Simulation summary

Q: What does r2SCAN+rVV10 give for non-crystalline Si₀.₇₉Ca₀.₂₁O₀.₉₇N₀.₅₅ (remark: a learned potential made the glass)?
A: The average Born effective charge of Ca is 2.42 e, the average Born effective charge of N is -2.17 e, the average Born effective charge of O is -1.84 e and the average Born effective charge of Si is 3.14 e.

Q: What does r2SCAN+rVV10 give for non-crystalline Ta₂O₅-HfO₂-GeO₂-SiO₂ (molar ratio 44.9:24.6:15.9:14.5) (remark: a learned potential made the glass)?
A: The average Born effective charge of Ge is 3.77 e, the average Born effective charge of Hf is 5.19 e, the average Born effective charge of O is -2.29 e, the average Born effective charge of Si is 3.86 e and the average Born effective charge of Ta is 5.83 e.

Task: estimate the r2SCAN+rVV10 result for non-crystalline Al₂O₃-SiO₂-ZrO₂ (molar ratio 61.3:19.4:19.4) (remark: a learned potential made the glass).
Answer: average Born effective charge of Al 2.83 e, average Born effective charge of O -1.91 e, average Born effective charge of Si 3.26 e and average Born effective charge of Zr 4.58 e

Q: What does r2SCAN+rVV10 give for non-crystalline CaO-Al₂O₃-SiO₂ (molar ratio 43.1:19.8:37.1) (remark: a learned potential made the glass)?
A: The average Born effective charge of Al is 2.59 e, the average Born effective charge of Ca is 2.35 e, the average Born effective charge of O is -1.79 e and the average Born effective charge of Si is 3.00 e.

Q: What does r2SCAN+rVV10 give for non-crystalline Al₂O₃-SrO-HfO₂-SiO₂ (molar ratio 47.1:32.4:10.3:10.3) (remark: a learned potential made the glass)?
A: The average Born effective charge of Al is 2.63 e, the average Born effective charge of Hf is 4.29 e, the average Born effective charge of O is -1.88 e, the average Born effective charge of Si is 3.05 e and the average Born effective charge of Sr is 2.47 e.

Q: What does r2SCAN+rVV10 give for non-crystalline SnO₂-In₂O₃-Ga₂O₃ (22.1 mol% In₂O₃ and 15.9 mol% Ga₂O₃, balance SnO₂) (remark: a learned potential made the glass)?
A: The average Born effective charge of Ga is 3.02 e, the average Born effective charge of In is 3.32 e, the average Born effective charge of O is -2.08 e and the average Born effective charge of Sn is 4.07 e.

Q: What does r2SCAN+rVV10 give for non-crystalline Se₄₉Sb₃₄Ge₁₇ (remark: a learned potential made the glass)?
A: The average Born effective charge of Ge is 2.10 e, the average Born effective charge of Sb is 2.06 e and the average Born effective charge of Se is -2.21 e.

Task: estimate the r2SCAN+rVV10 result for non-crystalline As₁₀Se₉₀ (remark: a learned potential made the glass).
Answer: average Born effective charge of As 1.55 e and average Born effective charge of Se -0.17 e